| formula | space group | case | theory | result | experiment |
|---|---|---|---|---|---|
| ordered Ga0.6Al0.4Sb | C2, monoclinic | - | B1WC | theoretical largest eigenvalue gap in the neighborhood of the Fermi level 1.633 eV; theoretical energy separation between the highest filled and lowest empty states 1.633 eV | Ga0.6Al0.4Sb (alloy, F-43m): band gap = 1.16 eV (300 K, cast ingot, p-type 8.6e17 to 2.8e18 cm-3, optical) |
| As4Ga7P3 | R3m, rhombohedral | - | HSE06 hybrid DFT | theoretical largest eigenvalue gap in the neighborhood of the Fermi level 1.715 eV; theoretical energy separation between the highest filled and lowest empty states 1.715 eV | - |
| wolframite-type O4WZn | - | substitutional Ga on the W site, 25% Ga | HSE06 hybrid DFT | theoretical largest eigenvalue gap in the neighborhood of the Fermi level 1.801 eV; theoretical energy separation between the highest filled and lowest empty states 0.338 eV; total magnetic moment per cell 3 μ_B; largest local spin magnetic moment μ_spin 0.846 μ_B | - |
| rutile O2Ti | - | - | HSE06 hybrid DFT | theoretical largest eigenvalue gap in the neighborhood of the Fermi level 3.439 eV; theoretical energy separation between the highest filled and lowest empty states 3.439 eV | band gap = 3.0 eV (rutile) |
| RbAgC2 | P4/mmm | - | HSE06 hybrid DFT | theoretical largest eigenvalue gap in the neighborhood of the Fermi level 3.607 eV; theoretical energy separation between the highest filled and lowest empty states 3.607 eV | - |
| ordered In0.4Ga0.6P0.2As0.8 | Cm, monoclinic | - | HSE06 hybrid DFT | theoretical largest eigenvalue gap in the neighborhood of the Fermi level 0.963 eV; theoretical energy separation between the highest filled and lowest empty states 0.963 eV | - |
| In2GaAl3As6 | P3m1 | - | HISS | theoretical largest eigenvalue gap in the neighborhood of the Fermi level 1.670 eV; theoretical energy separation between the highest filled and lowest empty states 1.670 eV | - |
| Al2O6SnZn | R3, rhombohedral | - | HSE06 hybrid DFT | theoretical largest eigenvalue gap in the neighborhood of the Fermi level 4.640 eV; theoretical energy separation between the highest filled and lowest empty states 4.640 eV | - |
| AlCl6Sc | R3, rhombohedral | - | HSE06 hybrid DFT | theoretical largest eigenvalue gap in the neighborhood of the Fermi level 5.273 eV; theoretical energy separation between the highest filled and lowest empty states 5.273 eV | - |
| BeBr4Cu2 | I-42m, tetragonal | substitutional S on the Br site, 1 in 20 | DD-PBE0 | theoretical largest eigenvalue gap in the neighborhood of the Fermi level 2.555 eV; theoretical energy separation between the highest filled and lowest empty states 1.737 eV; total magnetic moment per cell 1 μ_B; largest local spin magnetic moment μ_spin 0.278 μ_B | - |
| ordered Ga0.75Al0.25BN2 | P3m1, trigonal | - | DD-RSH-CAM | theoretical largest eigenvalue gap in the neighborhood of the Fermi level 5.083 eV; theoretical energy separation between the highest filled and lowest empty states 5.083 eV | - |
| TlSe-type In0.5Ga0.5Te | - | substitutional Pd on the In site, 12.5% Pd | HSE06 hybrid DFT | theoretical largest eigenvalue gap in the neighborhood of the Fermi level 0.299 eV; theoretical energy separation between the highest filled and lowest empty states 0.000 eV | - |